DFT results

## Sc2InN (space group P6_3/mmc)
r²SCAN results
remark: metallic, and in good metals electrons carry most of the heat
κe (Wiedemann–Franz, 300 K): 34 W m⁻¹ K⁻¹
bulk modulus divided by modulus of rigidity: 1.44
longitudinal sound velocity: 6.28 km s⁻¹
transverse sound velocity: 3.77 km s⁻¹
average speed of sound: 4.17 km s⁻¹
θ_Debye: 482 K
κ_min: 1.2 W m⁻¹ K⁻¹

## Nd2Zn6Ge3 (space group P-62m)
r²SCAN results
absorptive part of the interband relative permittivity at 0.5 eV: 7.6
absorptive part of the interband relative permittivity at 0.75 eV: 16
absorptive part of the interband relative permittivity at 1 eV: 22
absorptive part of the interband relative permittivity at 1.25 eV: 23
absorptive part of the interband relative permittivity at 1.5 eV: 27
absorptive part of the interband relative permittivity at 2 eV: 40

## IrPt2Ge4 (space group C2/m)
r²SCAN results
average volume per atom: 17 A^3/atom

## AgCrZrSe4 (space group Imma)
r²SCAN results
single-crystal elastic constant C44: 24.1 GPa
single-crystal elastic constant C55: 27.9 GPa
single-crystal elastic constant C66: 13.0 GPa